Calculations on the reaction Si-C + HF → Si-F + H-C of one molecule with one Si-C bond in H-free amorphous silicon oxycarbide with 9 at.% C (Si42C10O64 model) (at the bond with the lowest transition state found) with r2SCAN on r2SCAN+rVV10 geometries (remark: barely checked against measurements; the glass is a bond-switching model; probably about 0.2 eV too low, to judge by coupled cluster on molecules) yield an activation barrier (from the molecule's lowest state beside the bond) of 1.29 eV.